DFT results

C4H7I2NSe2 [Cc], on the lattice of C4H7I2NS2 / GGA-PBEsol / average nearest-neighbor distance 1.441 angstrom / Se-site bond distance averaged over the first neighbor shell 1.904 angstrom
Bi2FeScO6 [P4/mmm], on the lattice of Bi2FeAlO6 / r²SCAN / average nearest-neighbor distance 2.007 angstrom / ⟨d⟩ from the Sc site to its 6 NNs 1.951 angstrom
Ba2IrCuAl4 [Amm2], +2.4% biaxial strain in the (100) plane, other dimensions held / r²SCAN / average nearest-neighbor distance 2.729 angstrom / smallest first-neighbour distance of iridium 2.539 angstrom / distance from Ir to its farthest first-shell neighbor 2.560 angstrom
HgIn4As4Se [R3m], +0.75% shear strain between [0001] and [1-100] / r²SCAN / average nearest-neighbor distance 2.623 angstrom / smallest first-neighbour distance of arsenic 2.572 angstrom / distance from As to its farthest first-shell neighbor 2.657 angstrom
Co3Cu7 [Cm], on the lattice of Rh3Cu7 / GGA-PBEsol / average nearest-neighbor distance 2.513 angstrom / ⟨d⟩ from the Co site to its 12 NNs 2.552 angstrom
ZnAu [P4/mmm], on the lattice of TaAu / r²SCAN / average nearest-neighbor distance 2.885 angstrom / ⟨d⟩ from the Zn site to its 12 NNs 2.903 angstrom
SnS2 [R-3m], on the lattice of SnSe2 / r2SCAN+D3(BJ) / average nearest-neighbor distance 2.620 angstrom / ⟨d⟩ from the S site to its 3 NNs 2.620 angstrom
BiVO3 [R3c], on the lattice of BiNiO3 / r²SCAN / average nearest-neighbor distance 2.026 angstrom / ⟨d⟩ from the V site to its 6 NNs 1.963 angstrom
Rb2GeClBr3 [Immm], on the lattice of Cs2GeClBr3 / r²SCAN / average nearest-neighbor distance 3.003 angstrom / ⟨d⟩ from the Rb site to its 9 NNs 3.747 angstrom
CrAs2Se6 [R3], +2.4% biaxial strain in the (0001) plane, other dimensions held / rev-vdW-DF2 / average nearest-neighbor distance 2.430 angstrom / smallest first-neighbour distance of arsenic 2.414 angstrom / distance from As to its farthest first-shell neighbor 2.433 angstrom
AuVF6 [R-3], on the lattice of AgVF6 / r²SCAN / average nearest-neighbor distance 1.877 angstrom / ⟨d⟩ from the Au site to its 6 NNs 2.375 angstrom
Y5Si2O12 [C2/m], on the lattice of Y5Ge2O12 / r²SCAN / average nearest-neighbor distance 2.036 angstrom / ⟨d⟩ from the Si site to its 6 NNs 1.835 angstrom
RuVCoGa [F-43m], on the lattice of RuFeCoGa / r²SCAN / average nearest-neighbor distance 2.531 angstrom / ⟨d⟩ from the V site to its 8 NNs 2.531 angstrom
MgSn3 [Pm-3m], on the lattice of LaSn3 / GGA-PBEsol / average nearest-neighbor distance 3.345 angstrom / ⟨d⟩ from the Mg site to its 12 NNs 3.345 angstrom
Nb3Co3Pt2 [Pmm2], on the lattice of Mo3Co3Pt2 / GGA-PBEsol / average nearest-neighbor distance 2.426 angstrom / ⟨d⟩ from the Nb site to its 14 NNs 2.786 angstrom
MgCd3Se3Te [Pmm2], on the lattice of MgPb3Se3Te / r²SCAN / average nearest-neighbor distance 2.749 angstrom / ⟨d⟩ from the Cd site to its 6 NNs 3.094 angstrom
H4FeO2Br2 [C2/m], spins up-up-down-down / GGA-PBEsol / average nearest-neighbor distance 1.391 angstrom
TaMoC2 [P-6m2], +2.25% shear strain between [0001] and [11-20] / r²SCAN / average nearest-neighbor distance 2.197 angstrom / smallest first-neighbour distance of tantalum 2.242 angstrom / distance from Ta to its farthest first-shell neighbor 2.298 angstrom
In2Au2Sn3 [I4/mmm], +1.5% uniaxial strain along [010], other dimensions held / GGA-PBEsol / average nearest-neighbor distance 3.069 angstrom / smallest first-neighbour distance of indium 2.962 angstrom / distance from In to its farthest first-shell neighbor 3.736 angstrom
WAsBi [I4/mmm], on the lattice of WSbBi / r2SCAN+rVV10 / average nearest-neighbor distance 2.822 angstrom / ⟨d⟩ from the As site to its 9 NNs 2.961 angstrom
U2Co3Si [P63/mmc], +3.6% biaxial strain in the (0001) plane, other dimensions held / GGA-PBEsol / average nearest-neighbor distance 2.489 angstrom / smallest first-neighbour distance of cobalt 2.397 angstrom / distance from Co to its farthest first-shell neighbor 2.932 angstrom
Ti6Fe2Co3Ir [I4mm], -4.5% biaxial strain in the (110) plane, other dimensions held / GGA-PBEsol / average nearest-neighbor distance 2.473 angstrom / smallest first-neighbour distance of iridium 2.528 angstrom / distance from Ir to its farthest first-shell neighbor 2.538 angstrom
ZrTi2MoN4 [R3m], -1.5% biaxial strain in the (0001) plane, other dimensions held / r²SCAN / average nearest-neighbor distance 2.129 angstrom / smallest first-neighbour distance of zirconium 2.221 angstrom / distance from Zr to its farthest first-shell neighbor 2.226 angstrom
Ge3Si4C3 [Cm], +1.5% biaxial strain in the (100) plane, other dimensions held / r²SCAN / average nearest-neighbor distance 2.028 angstrom / smallest first-neighbour distance of carbon 1.907 angstrom / distance from C to its farthest first-shell neighbor 2.087 angstrom